Simulation summary

With LDA, we obtain for Cl2HfSTe (Cm, no. 8) a CBM effective mass of 0.46 mₑ.

With HSEsol, we obtain for a substitutional Pb impurity at the Ir site (PbIr) in A15 Cr3Ir (substitution level 1/8) a mean density of states in a window of roughly ±0.4 eV centred on EF of 0.879 states/eV per atom.

With r2SCAN+rVV10, we obtain for a sheet of MnC2O6 (R-3) (1 layer) a total magnetic moment per atom of 0.33 Bohr magnetons per atom.

Calculations on In6MgSn2 (P-3m1, no. 164) with SevenNet-0 (machine-learned potential) (remark: doubtful: it relaxed to a cell whose proportions differ from the given one's by over 8%) yield a mean atomic volume of 26.9 A^3/atom.